Computed values

Task: estimate the HSE06 on r²SCAN geometries result for a Zn atom (bonded to 4 O; 3.38 Å from the defect) at interstitial H (charge -1; as a hydroxyl; nearest metals In at 2.5 Å, In at 2.5 Å, In at 2.6 Å, Zn at 2.9 Å and Ga at 3.1 Å) in amorphous InGaZnO₄ (a-InGaZnO₄) (remark: such values missed their lab check; a learned potential made the glass; metals trap two of the electrons, and in HSE06 such forms are almost never as stable as charge +1; includes a lasting rearrangement of the glass).
Answer: nuclear quadrupole coupling constant C_Q of ⁶⁷Zn 16.0 MHz